First-principles data

Task: estimate the HSE03 result for MgSc2O [R3m].
Answer: calculated band gap 0.0 eV

Task: estimate the HSE06 hybrid DFT result for Li2GeF6 [P-31m].
Answer: calculated band gap 8.9 eV

Q: What does PBE0 give for Ba2 Bi1 Rb2 Sb1 [P-4m2]?
A: The bulk modulus K is 18 GPa.

Task: estimate the MACE-MPA-0 (machine-learned potential) result for Ca2 Hf1 N4 Ta1 [P2/m].
Answer: ΔHf -1.5 eV/atom

Q: What does DFT (PBEsol) give for Cd2Mg3ZnTe6 [P1]?
A: The average electron effective mass is 0.12 mₑ.

Task: estimate the GW (G0W0@PBEsol) result for ordered In0.5Al0.5Sb [P3m1] (-1.5% biaxial strain in the (0001) plane).
Answer: calculated band gap 1.0 eV

Task: estimate the DFT (PBEsol) result for F2 Na1 Se2 [C2/m].
Answer: ΔHf -1.3 eV/atom

Task: estimate the r2SCAN meta-GGA result for Ag1 Al1 Si1 Te4 [I-4].
Answer: cell length a 6.165 angstrom, cell length c 11.47 angstrom, density ρ 5.129 g/cm3 and ⟨dNN⟩ 2.591 angstrom

Task: estimate the rVV10 result for Br3 Cl1 I8 [P1].
Answer: cell volume per atom 40 Å³/atom

Q: What does r2SCAN+D3(BJ) give for YFBr2 [P63/mmc]?
A: The lowest zone-center optical phonon frequency (negative if imaginary) is 18.24 cm^-1.

Q: What does r2SCAN meta-GGA give for Ir2 Pt1 [Immm]?
A: The lowest zone-center optical phonon frequency (negative if imaginary) is 108.1 cm^-1, the λep is 0.484 and the electron MFP at 300 K is 5.567 nm.

Q: What does r2SCAN+D4 give for Cu8 O1 Se3 [F-43m]?
A: The ΔHf is 0.1 eV/atom.